r²SCAN run on TiNbMo2 (space group Imm2), -0.8% uniaxial strain along [100] finished: volume = 16.3 Å³/atom
MACE-MPA-0 (machine-learned potential) run on NiPt (space group P-6m2) finished: volume = 13.6 Å³/atom
MACE-MPA-0 (machine-learned potential) run on Ti2CN (space group R-3m) finished: volume = 9.9 Å³/atom
PBEsol+D3(BJ) run on CsPbCl2Br perovskite (space group P4/mmm), -1.2% biaxial strain in the (100) plane finished: volume = 35.2 Å³/atom
PET-MAD-S 1.6 (machine-learned potential) run on TaW3Si3Ge (space group Pmm2) finished: volume = 15.0 Å³/atom
PBE+D3(BJ) run on CuBiSbCl (space group P3m1) finished: volume = 29.4 Å³/atom
PET-OMAD-S (machine-learned potential) run on NbVSe5 (space group Pmn21) (remark: doubtful: it relaxed to a cell whose proportions differ from the given one's by over 8%) finished: volume = 25.3 Å³/atom
RPBE run on WMo (space group P4/mmm) finished: volume = 16.2 Å³/atom